Tl₂AgSbSe₄ [I4̄2m, no. 121] was studied in DFT (r2SCAN), where its optical dielectric constant calculated with r2SCAN equals 9.58.

Within DFT (r2SCAN), La2SeS2 [Pnma] is found to have an optical dielectric constant calculated with r2SCAN of 7.11.

Within DFT (r2SCAN), BeCO₃ [P4₁22, no. 91] is found to have an optical dielectric constant calculated with r2SCAN of 2.40.

Within DFT (r2SCAN), Li2MgZrO4 [I-4m2] is found to have an optical dielectric constant calculated with r2SCAN of 3.72.

Within DFT (r2SCAN), CaMgBeN₂ [P4/nmm, no. 129] is found to have an optical dielectric constant calculated with r2SCAN of 4.26.

Within DFT (r2SCAN), Li2SiO3 [Cmc21] is found to have an optical dielectric constant calculated with r2SCAN of 2.56.

ZrSiP₂N₆ [C2/c, no. 15] was studied in DFT (r2SCAN), where its optical dielectric constant calculated with r2SCAN equals 5.96.

Ba₂OTe [P4/nmm, no. 129] was studied in DFT (r2SCAN), where its optical dielectric constant calculated with r2SCAN equals 4.84.

chalcopyrite BeGeN₂ was studied in DFT (r2SCAN), where its optical dielectric constant calculated with r2SCAN equals 4.93.

Within DFT (r2SCAN), Pb₃Be₃(TeO₆)(PO₄)₂ [P321, no. 150] is found to have an optical dielectric constant calculated with r2SCAN of 3.79.

Within DFT (r2SCAN), Fr3InCl6 [R-3c] is found to have an optical dielectric constant calculated with r2SCAN of 2.54.

Within DFT (r2SCAN), KCuTe [P6₃/mmc, no. 194] is found to have an optical dielectric constant calculated with r2SCAN of 6.53.

K₃Sc(O₂)₃ [R3̄c, no. 167] was studied in DFT (r2SCAN), where its optical dielectric constant calculated with r2SCAN equals 2.47.

Within DFT (r2SCAN), Ba₂Ta₄Se₅S₃ [Cm, no. 8] is found to have an optical dielectric constant calculated with r2SCAN of 11.48.

Within DFT (r2SCAN), CuAu₃S₂ [C2/c, no. 15] is found to have an optical dielectric constant calculated with r2SCAN of 8.12.

pyrite-type MgTe₂ was studied in DFT (r2SCAN), where its optical dielectric constant calculated with r2SCAN equals 8.77.

NaBaP [P6̄2m, no. 189] was studied in DFT (r2SCAN), where its optical dielectric constant calculated with r2SCAN equals 7.31.

Within DFT (r2SCAN), Rb2HfTeO6 [Fm-3m] is found to have an optical dielectric constant calculated with r2SCAN of 4.10.

Tl₄Ba₃O₅ [P3̄m1, no. 164] was studied in DFT (r2SCAN), where its optical dielectric constant calculated with r2SCAN equals 6.49.

PbFCl-type BaBrF was studied in DFT (r2SCAN), where its optical dielectric constant calculated with r2SCAN equals 3.10.

Within DFT (r2SCAN), CaSnO3 [R-3] is found to have an optical dielectric constant calculated with r2SCAN of 3.56.

Within DFT (r2SCAN), La₃CuSiS₇ [P6₃, no. 173] is found to have an optical dielectric constant calculated with r2SCAN of 6.51.

Within DFT (r2SCAN), NaTl₃Se₄ [I422, no. 97] is found to have an optical dielectric constant calculated with r2SCAN of 9.36.

demicheleite-(I) (BiSI) was studied in DFT (r2SCAN), where its optical dielectric constant calculated with r2SCAN equals 8.69.

NaLu2AuO4 [P-3m1] was studied in DFT (r2SCAN), where its optical dielectric constant calculated with r2SCAN equals 4.54.

Sr₂Sb₂O₂Se₃ [C2/c, no. 15] was studied in DFT (r2SCAN), where its optical dielectric constant calculated with r2SCAN equals 7.61.

Within DFT (r2SCAN), strontianite (SrCO3) [Pnma] is found to have an optical dielectric constant calculated with r2SCAN of 2.67.

Within DFT (r2SCAN), KAg₂PS₄ [I4̄2m, no. 121] is found to have an optical dielectric constant calculated with r2SCAN of 5.47.

MgHfN₂ [I4₁/amd, no. 141] was studied in DFT (r2SCAN), where its optical dielectric constant calculated with r2SCAN equals 7.44.

CaBe₂TeO₆ [R3̄, no. 148] was studied in DFT (r2SCAN), where its optical dielectric constant calculated with r2SCAN equals 3.19.

Within DFT (r2SCAN), Cs2GeXeF6 [I4/mmm] is found to have an optical dielectric constant calculated with r2SCAN of 2.22.

Within DFT (r2SCAN), CuBe₂AlSe₄ [Pc, no. 7] is found to have an optical dielectric constant calculated with r2SCAN of 6.17.